First-principles data

Q: What does DD-RSH-CAM give for an interstitial P atom (P_i) in tetragonal GeO2 (remark: a lower state may be missing; a charge may not be stable; the host's gap may be too wide; this method missed its lab check)?
A: The transition level above valence band (+1/-1) is 5.12 eV and the transition level below conduction band (+1/-1) is 0.11 eV.

Task: estimate the r2SCAN on r2SCAN+rVV10 geometries result for an isolated slab with 6 metal-atom layers built from bulk P21/c Hf0.5Zr0.5O2 in the (010) orientation (Hf and Zr on alternating planes, each surface covered with 1 HF per 27 Å² cell) (remark: not checked against measurements; sensitive to the arrangement of H).
Answer: magnitude of the difference between its faces' vacuum levels 0.00 eV